Computed values

PET-MAD-S 1.6 (machine-learned potential) gives Sr5PbTe6 in P-31m a shear modulus (Hill average) of 21.06 GPa, a Young's modulus (Hill average) of 52.91 GPa, an elastic constant C11 of 57.44 GPa, an elastic constant C12 of 24.64 GPa, an elastic constant C13 of 23.12 GPa and an elastic constant C33 of 70.04 GPa. PET-MAD-S 1.6 (machine-learned potential) predicts that InAl4BAs6 in P3m1 has a shear modulus (Hill average) of 38.48 GPa, a Young's modulus (Hill average) of 97.57 GPa, an elastic constant C11 of 121.1 GPa, an elastic constant C12 of 43.53 GPa, an elastic constant C13 of 37.32 GPa and an elastic constant C33 of 154.0 GPa. PET-OMAD-S (machine-learned potential) gives V2Ti3N4 in #12 (at 4 GPa) a shear modulus (Hill average) of 150.6 GPa, a Young's modulus (Hill average) of 378.4 GPa, a Poisson's ratio (Hill average) of 0.257, a longitudinal speed of sound in a polycrystal of 8.910 km/s, a transverse speed of sound in a polycrystal of 5.099 km/s and an elastic Debye temperature of 793.5 K. MACE-MPA-0 (machine-learned potential) predicts that Au in Cmcm (remark: doubtful) has a shear modulus (Hill average) of 23.01 GPa, a Young's modulus (Hill average) of 65.34 GPa, a Poisson's ratio (Hill average) of 0.420, a longitudinal speed of sound in a polycrystal of 3.039 km/s, a transverse speed of sound in a polycrystal of 1.128 km/s and an elastic Debye temperature of 145.2 K. Experiment gives Au (Fm-3m) a shear modulus of 28 GPa (hard) and a Debye temperature of 162 K (0 K, from elastic constants). Experiment gives Au (fcc, Fm-3m) a Young's modulus of 80 GPa (293 K). Experiment gives Au (phase not stated) a Poisson's ratio of 0.42 (298 K, 99.8% purity), a longitudinal speed of sound of 3.24 km/s (plate (bulk) velocity) and a transverse speed of sound of 1.2 km/s (hard drawn, isotropic). PET-MAD-S 1.6 (machine-learned potential) predicts that Hf2RuPdBi2 in I-42d has a shear modulus (Hill average) of 40.82 GPa, a Young's modulus (Hill average) of 110.6 GPa, an elastic constant C11 of 180.8 GPa, an elastic constant C12 of 99.82 GPa, an elastic constant C13 of 97.57 GPa and an elastic constant C33 of 189.6 GPa. r2SCAN meta-GGA predicts that BaLuTe2H in P4/mmm (on the lattice of BaLuTe2F) has a shear modulus (Hill average) of 25.39 GPa, a Young's modulus (Hill average) of 62.81 GPa, an elastic constant C11 of 102.0 GPa, an elastic constant C12 of 24.68 GPa and an elastic constant C13 of 9.49 GPa. PET-OMat-S (machine-learned potential) gives InCdAg6 in #123 a shear modulus (Hill average) of 19.46 GPa, a Young's modulus (Hill average) of 54.12 GPa, an elastic constant C11 of 91.51 GPa, an elastic constant C12 of 76.91 GPa, an elastic constant C13 of 77.64 GPa and an elastic constant C33 of 91.78 GPa. SevenNet-0 (machine-learned potential) gives InCaAsSe in #160 a shear modulus (Hill average) of 8.42 GPa, a Young's modulus (Hill average) of 23.38 GPa, an elastic constant C11 of 48.90 GPa, an elastic constant C12 of 25.32 GPa, an elastic constant C13 of 26.60 GPa and an elastic constant C33 of 59.94 GPa. DFT (PBEsol) predicts that Al2CaTe4 in #97 has a shear modulus (Hill average) of 16.29 GPa, a Young's modulus (Hill average) of 41.54 GPa, an elastic constant C11 of 38.66 GPa, an elastic constant C12 of 26.52 GPa and an elastic constant C13 of 17.25 GPa. PET-OMat-S (machine-learned potential) gives NbV2Pb6 in C222 a shear modulus (Hill average) of 16.58 GPa, a Young's modulus (Hill average) of 43.73 GPa, a Poisson's ratio (Hill average) of 0.319, a longitudinal speed of sound in a polycrystal of 2.395 km/s, a transverse speed of sound in a polycrystal of 1.234 km/s and an elastic Debye temperature of 141.9 K. PET-OMat-S (machine-learned potential) gives Zn3STe2 in Imm2 a shear modulus (Hill average) of 24.74 GPa, a Young's modulus (Hill average) of 63.32 GPa, a Poisson's ratio (Hill average) of 0.280, a longitudinal speed of sound in a polycrystal of 3.976 km/s, a transverse speed of sound in a polycrystal of 2.198 km/s and an elastic Debye temperature of 245.7 K. PET-OMat-S (machine-learned potential) gives SnBa3Br2 in #71 a shear modulus (Hill average) of 9.24 GPa, a Young's modulus (Hill average) of 23.39 GPa, a Poisson's ratio (Hill average) of 0.266, a longitudinal speed of sound in a polycrystal of 2.541 km/s, a transverse speed of sound in a polycrystal of 1.433 km/s and an elastic Debye temperature of 136.0 K. PET-OMat-S (machine-learned potential) gives Pd2Ag2Sn3 in Amm2 a shear modulus (Hill average) of 16.07 GPa, a Young's modulus (Hill average) of 44.60 GPa, a Poisson's ratio (Hill average) of 0.388, a longitudinal speed of sound in a polycrystal of 3.159 km/s, a transverse speed of sound in a polycrystal of 1.353 km/s and an elastic Debye temperature of 164.5 K. GFN1-xTB (tight binding) gives Pb5HgSe6 in C2/m a shear modulus (Hill average) of 43.66 GPa, a Young's modulus (Hill average) of 112.4 GPa, a Poisson's ratio (Hill average) of 0.287, a longitudinal speed of sound in a polycrystal of 3.970 km/s, a transverse speed of sound in a polycrystal of 2.169 km/s and an elastic Debye temperature of 244.7 K. PET-MAD-S 1.6 (machine-learned potential) predicts that Nb6AlPb in Pm-3 has a shear modulus (Hill average) of 61.78 GPa, a Young's modulus (Hill average) of 160.9 GPa, an elastic constant C11 of 227.6 GPa, an elastic constant C12 of 89.29 GPa, an elastic constant C44 of 57.30 GPa and a Poisson's ratio (Hill average) of 0.302. MACE-MPA-0 (machine-learned potential) predicts that GaHf4GeC2 in #187 has a shear modulus (Hill average) of 87.06 GPa, a Young's modulus (Hill average) of 218.1 GPa, an elastic constant C11 of 267.1 GPa, an elastic constant C12 of 102.9 GPa, an elastic constant C13 of 92.95 GPa and an elastic constant C33 of 218.3 GPa. PET-MAD-S 1.6 (machine-learned potential) predicts that AgV8 in #139 has a shear modulus (Hill average) of 47.92 GPa, a Young's modulus (Hill average) of 130.3 GPa, an elastic constant C11 of 217.1 GPa, an elastic constant C12 of 114.3 GPa, an elastic constant C13 of 126.0 GPa and an elastic constant C33 of 226.6 GPa. PET-OMat-S (machine-learned potential) gives Al3Mn4Ta in #123 (remark: doubtful: the cell is unstable against strain in DFT) a shear modulus (Hill average) of 71.62 GPa, a Young's modulus (Hill average) of 185.7 GPa, an elastic constant C11 of 196.1 GPa, an elastic constant C12 of 139.2 GPa, an elastic constant C13 of 112.8 GPa and an elastic constant C33 of 248.4 GPa. PET-OMat-S+D3(BJ) (machine-learned potential) gives ZrSn2S6 in P-31c a shear modulus (Hill average) of 22.11 GPa, a Young's modulus (Hill average) of 55.88 GPa, a highest zone-centre vibration of the computed cell of 347.5 cm⁻¹, an energy relative to the P-31m order with 67% unlike pairs of -1.547 meV/atom and a Poisson's ratio (Hill average) of 0.264. DFT (PBEsol) predicts that Mg3SeTe2 in P-3m1 has a shear modulus (Hill average) of 35.71 GPa, a Young's modulus (Hill average) of 87.93 GPa, a Poisson's ratio (Hill average) of 0.231, a longitudinal speed of sound in a polycrystal of 4.648 km/s and a transverse speed of sound in a polycrystal of 2.748 km/s. PET-MAD-S 1.6+D3(BJ) (machine-learned potential) gives HgCu2SiTe3S in #7 a shear modulus (Hill average) of 20.47 GPa, a Young's modulus (Hill average) of 54.56 GPa, a Poisson's ratio (Hill average) of 0.333, a longitudinal speed of sound in a polycrystal of 3.594 km/s, a transverse speed of sound in a polycrystal of 1.799 km/s and an elastic Debye temperature of 204.7 K. SevenNet-l3i5 (machine-learned potential) predicts that NiKCl3 in #221 (remark: not the ground state) has a shear modulus (Hill average) of 22.65 GPa, a Young's modulus (Hill average) of 56.57 GPa, an elastic constant C11 of 77.51 GPa, an elastic constant C12 of 17.58 GPa, an elastic constant C44 of 18.75 GPa and a Poisson's ratio (Hill average) of 0.249. MACE-MPA-0 (machine-learned potential) gives Pt7Cr3 in #12 a shear modulus (Hill average) of 98.85 GPa, a Young's modulus (Hill average) of 257.6 GPa, a Poisson's ratio (Hill average) of 0.303, a longitudinal speed of sound in a polycrystal of 4.554 km/s, a transverse speed of sound in a polycrystal of 2.421 km/s and an elastic Debye temperature of 326.7 K. DFT (PBEsol) predicts that ZrSi3C4 in #38 has a shear modulus (Hill average) of 83.22 GPa, a Young's modulus (Hill average) of 217.4 GPa, a Poisson's ratio (Hill average) of 0.306, a longitudinal speed of sound in a polycrystal of 8.692 km/s and a transverse speed of sound in a polycrystal of 4.593 km/s.